Calculated properties

| Crystal | Case | Theory | Remark | Result |
|---|---|---|---|---|
| reaction Rh(MeCp)(chd)* → Rh(MeCp)* + chd* on Rh(111) precovered with 10.2 H per nm² | 1.57 nm² cell, chd: 1,3-cyclohexadiene | harmonic transition-state theory on rev-vdW-DF2 | this method missed its lab check on clean surfaces' barriers; the saddle is mainly another motion than the bond's breaking; may be too fast, as any rise to the separated fragments isn't counted | log10 of the forward rate constant in s⁻¹ (200 °C) -1.5; log10 of the forward rate constant in s⁻¹ (300 °C) 0.9; log10 of the forward rate constant in s⁻¹ (400 °C) 2.7 |
| the reaction Ru(C6H6)(chd)* → Ru(C6H6)* + chd* on Ru(10-15) precovered with 11.8 H per nm² | 1.69 nm² cell, chd: 1,3-cyclohexadiene | harmonic transition-state theory on r2SCAN+rVV10//rev-vdW-DF2 | the same calculation in rev-vdW-DF2 missed its lab check on clean surfaces' barriers; an adsorbate's ring lies on the surface, and has nearly left its metal; DFT didn't follow the whole path; may be too fast, as any rise to the separated fragments isn't counted | log10 of the forward rate constant in s⁻¹ (200 °C) 8.0; log10 of the forward rate constant in s⁻¹ (300 °C) 9.0; log10 of the forward rate constant in s⁻¹ (400 °C) 9.7 |
| elementary step MoI<sub>2</sub>* + H* → MoI* + HI* on Mo(111) | - | harmonic transition-state theory on rev-vdW-DF2 | this method missed its lab check on barriers | log10 of the forward rate constant in s⁻¹ (200 °C, per site at unit coverages) -12.9; log10 of the forward rate constant in s⁻¹ (300 °C, per site at unit coverages) -8.4; log10 of the forward rate constant in s⁻¹ (400 °C, per site at unit coverages) -5.2; log10 of the backward rate constant in s⁻¹ (300 °C, per site at unit coverages) 12.4 |
| reaction Ir(EtCp)(CO)2* → Ir(cyclo[C(CHCH3)CHCHCHCH])(CO)2* + H* on Ir(111) precovered with 5.6 CO per nm² | surface cell area 1.61 nm² | harmonic transition-state theory on optB88-vdW//rev-vdW-DF2 | the same calculation in rev-vdW-DF2 missed its lab check on clean surfaces' barriers; may be too fast, as any rise to the separated fragments isn't counted | log10 of the forward rate constant in s⁻¹ (200 °C) 5.6; log10 of the forward rate constant in s⁻¹ (300 °C) 6.8; log10 of the forward rate constant in s⁻¹ (400 °C) 7.6 |